Calculated properties

r²SCAN+rVV10 predicts that a Si atom (in CH3Cl2Si; bonded to C and 2 Cl, and to O of the surface) of reacted SiMeCl3 (split into CH3Cl2Si (on O) and Cl (on Hf)) on amorphous HfO2 with 6.7 OH per nm² (coverage 0.84 per nm²) (remark: one small patch, and a learned potential made the glass; other products may be lower) has a bond length Si-C of 1.83 Å, a shortest bond length Si-Cl of 2.07 Å, a longest bond length Si-Cl of 2.08 Å, a bond length Si-O (to the surface) of 1.60 Å and a height above the adsorbate-free surface's top heavy atom of 0.1 Å.